Crystal; Symmetry; System; Method; Near-Fermi-level density of states (DOS, window half-width ≈ 0.2 eV) [states/eV per atom]
tetragonal Pt2AgGa2(1 0 0) surface; P4/mbm; 11.1 Å film; optB88-vdW; 0.298
orthorhombic AuSn(1 0 0) surface; Pnma; 17.3 Å film; r2SCAN+rVV10; 0.421